* formation of W(NH2NH)(OH)Cl4 from WOCl4 and N2H4 via gas-phase addition: transition-state theory with Eckart tunneling on ωB97M-V//ωB97X-D3(BJ) (remark: not checked against measurements; may be far slower at low pressure) log10 of the high-pressure-limit rate constant (cm³ molecule⁻¹ s⁻¹) at 100 °C -20.5, log10 of the high-pressure-limit rate constant (cm³ molecule⁻¹ s⁻¹) at 200 °C -19.6, log10 of the high-pressure-limit rate constant (cm³ molecule⁻¹ s⁻¹) at 300 °C -18.8, log10 of the high-pressure-limit rate constant (cm³ molecule⁻¹ s⁻¹) at 400 °C -18.2
* gas-phase reaction H2O + cyclo[OSiH2OSiH2OSiH2OSiH2] → HOSiH2OSiH2OSiH2OSiH2OH, second reactant: a molecular model of a siloxane ring of four Si; surface modeled: silica: transition-state theory with Eckart tunneling on PBE0-D3(BJ)//ωB97X-D3(BJ) (remark: not checked against measurements) log10 of the high-pressure-limit rate constant (cm³ molecule⁻¹ s⁻¹) at 100 °C -27.9, log10 of the high-pressure-limit rate constant (cm³ molecule⁻¹ s⁻¹) at 200 °C -24.9, log10 of the high-pressure-limit rate constant (cm³ molecule⁻¹ s⁻¹) at 300 °C -22.8, log10 of the high-pressure-limit rate constant (cm³ molecule⁻¹ s⁻¹) at 400 °C -21.3